At the ωB97M-V/SMD//B3LYP-D4 level, the transition state in the aqueous cleavage of the Zr-N bond of ZrF3-NH2 (a cluster model of the oxidised surface of a nitride of Zr) by acid hydrolysis with H3O⁺ (3 further explicit waters, etchant at 1 mol/L, hydrolysis; at this point: Zr-N breaks and H transfer) shows a Zr-N Wiberg bond order (bond to the leaving group) of 0.13, an intrinsic atomic orbital charge on the central Zr of 1.88 e and an intrinsic atomic orbital charge on the leaving N of -0.85 e.